Simulation summary

In-Ga-Zn oxide (amorphous, 2:3:1 metal atomic ratio), Ga atom (bonded to 4 O; 3.06 Å from the defect) at interstitial H (charge -1; as H on metal; nearest metals Ga at 1.7 Å, Zn at 1.8 Å, Ga at 2.7 Å, Ga at 3.1 Å and In at 3.2 Å); r2SCAN (remark: not checked against measurements; a learned potential made the glass; usually not the lowest form at this charge; without the cell's charged background, about 0.2 eV higher per unit of positive charge; with the core hole its sign may differ); initial-state chemical shift of the Ga 1s binding energy from its mean in the defect-free film -0.20 eV; initial-state Ga 1s core-level binding energy shift relative to the same atom in the defect-free structure 0.00 eV
amorphous gallium zinc oxide with an atomic Ga:Zn ratio of 5:1, Ga atom (bonded to 4 O; 3.82 Å from the defect) at interstitial H (charge +1; as a hydroxyl; nearest metals Ga at 2.4 Å, Zn at 2.5 Å, Ga at 3.0 Å, Ga at 3.1 Å and Ga at 3.2 Å); r2SCAN (remark: not checked against measurements; a learned potential made the glass; without the cell's charged background, about 0.2 eV higher per unit of positive charge; with the core hole its sign may differ); initial-state chemical shift of the Ga 1s binding energy from its mean in the defect-free film -0.27 eV; initial-state Ga 1s core-level binding energy shift relative to the same atom in the defect-free structure 0.07 eV